Simulation summary

## indium gallium zinc oxide [R3m], Si replacing Zn, ordered approximant, net defect charge +2 e
r²SCAN + T-matrix results
remark: not checked against measurements; the defect's scattering is probably a little low; a charged defect's resonance can depend on the cell's size; the real, disordered material conducts heat much less well
lowest resonant phonon-scattering frequency (sharp or broad, from the scattering phase shifts): 2.2 THz

## monoclinic hafnia [P21/c], defect pair of Y replacing Hf and S replacing O, ground-state configuration in each charge state
DD-r²SCAN results
remark: not checked against measurements
relaxation volume (charge +1, Fermi level at the valence band top): 17.7 Å³
relaxation volume (charge +1, Fermi level at the conduction band bottom): 18.9 Å³
slope of the formation energy with tensile biaxial strain in the (001) plane (charge +1, Fermi level at the valence band top): -304 meV/%
slope of the formation energy with tensile strain under uniaxial stress along [100] (charge +1, Fermi level at the valence band top): -180 meV/%

## surface obtained by adding 8.4 O atoms per nm² to the bare (100) face of TiN, recoil ejection of N from the surface, N sitting 2.26 Å below the top atom, 3-fold coordinated to substrate Ti, kicked straight out along the normal, lateral cell area 0.71 nm², 0 K
r²SCAN molecular dynamics results
remark: not checked against measurements
outward kinetic energy left to the N once it has escaped (estimated after a recoil of 10.14 eV): 0.42 eV
outward kinetic energy left to the N once it has escaped (estimated after a recoil of 10.7 eV): 0.59 eV

## NH2/H-terminated AlN(10-10) (one NH2 on each surface Al, one H on each surface N), band of the bend of NH bonded to three Al (the highest in wavenumber of 4 such; one mode per cell) at the reacting site after the step N-H* + HfCl4 → N-HfCl3* + HCl, 0.9 nm² per periodic cell
r²SCAN+rVV10 results
remark: noisy force constants; the product may have lower forms
harmonic wavenumber: 1103 cm-1
harmonic wavenumber with D in place of H: 825 cm-1

## BH2OC(CF3)(CHC(CF3)(O)) adsorbed on the Ir(111) surface
detailed balance with unit sticking on r²SCAN+rVV10//rev-vdW-DF2 results
remark: the same calculation in rev-vdW-DF2 missed its lab check on binding energies; a bond is so stretched that an adsorbate may be little more than its pieces; a lower, chelated state may have been missed; some starts fell apart, so it may be short-lived
log10 of the desorption rate constant in s⁻¹ (200 °C): -13.9
log10 of the desorption rate constant in s⁻¹ (300 °C): -8.1
log10 of the desorption rate constant in s⁻¹ (400 °C): -4.1

## Hf0.5Zr0.5O2:(Y,V) in the polar Pca2₁ phase, on 9.38% and 9.38% of cation sites respectively, cell and ions relaxed to zero stress, single Hf13Zr13Y3V3O64 SQS cell, single-domain state, 1 along the long axis, 3 along P measured from the fluorite phase
r²SCAN+rVV10 results
remark: the polar phase is strongly distorted; functionals disagree widely
clamped-ion piezoelectric constant e33: 0.49 C/m²
internal-strain part of the piezoelectric constant e33: -2.41 C/m²

## an extra Co atom in amorphous Sc2O3, charge +3, mean over cells' lowest sites
r²SCAN results
remark: a learned potential made the glass
Bader charge of Co: 1.40 e
net spin moment: 2 μB

## formation of [Zn(C2H3O2)3(H2O)3]⁻ from [Zn(C2H3O2)2(H2O)4] and C2H3O2⁻ in aqueous solution with release of H2O, ligand, in any protonation state: acetate
r²SCAN-D4/SMD//B3LYP-D4 with no outer waters results
remark: the same calculation in ωB97M-V/SMD missed its lab check; the method's mean absolute error on like measurements is 10.1 log units
log10 of the binding constant at 25 °C: 4.2